Computed values

the calcium magnesium carbide Ca3MgC8 (Immm, orthorhombic) was studied in AM05 (remark: doubtful: it includes the strain energy of another functional's geometry), where its mixing energy relative to MgC2 and CaC2 in the P42/mnm structure equals 30.74 meV atom⁻¹.
the calcium magnesium carbide CaMg3C8 (Immm, orthorhombic) was studied in PET-OMAD-S (machine-learned potential) (remark: doubtful: the cell and its end members may not have kept one structure), where its mixing energy relative to MgC2 and CaC2 in the P42/mnm structure equals 30.36 meV atom⁻¹.
the calcium magnesium carbide CaMgC4 (Cmmm, orthorhombic) was studied in hybrid DFT (HSE06) (remark: doubtful: it includes the strain energy of another functional's geometry), where its mixing energy relative to MgC2 and CaC2 in the P42/mnm structure equals 10.20 meV atom⁻¹.